Computed values

Rh4Ir4Pt5 (space group I4/m, no. 87) by r²SCAN → unscreened plasma energy of free electrons 5.62 eV, least unscreened plasma energy over polarisations 5.26 eV, plasmonic quality −ε1/ε2 at 633 nm 1.0, sunlight absorbed by an opaque piece 17 %, daylight through a 10 nm film 11 %, width of hyperbolic range 0.00 eV
SrScPt2Zn (space group I-4m2) by r²SCAN → mean Bader charge (Sr) 1.40 e, mean Bader charge (Sc) 1.58 e, mean Bader charge (Pt) -1.55 e, mean Bader charge (Zn) 0.13 e